DFT results

Calculations on Hf0.5Zr0.5O2:Ti (6.25 cat%) in the monoclinic P21/c phase (coherent with the (001) plane of the polar phase at -3% biaxial strain, in its own most stable orientation, one SQS supercell (Hf15Zr15Ti2O64)) with HSE06 on r²SCAN+rVV10 geometries (remark: not checked against measurements) yield a total energy relative to the ferroelectric orthorhombic (Pca2_1) film of -60.2 meV per formula unit.